Simulation summary

## Ru-Ir-Co compound Ru3Ir2Co5 [P3m1, #156], iron-for-cobalt substitution (site 1 of 5), 6.67% Fe-doped
PBEsol results
density of states within about 0.4 eV of the Fermi level: 1.086 states/eV per atom
spin polarisation near the Fermi level: -12.89 %
largest spin moment on one atom: 2.622 μB

## Pt-Cu-Sn compound Pt9CuSn2 [P4/mmm, #123], neutral tin vacancy, 24-atom supercell
HISS results
density of states within about 0.4 eV of the Fermi level: 0.576 states/eV per atom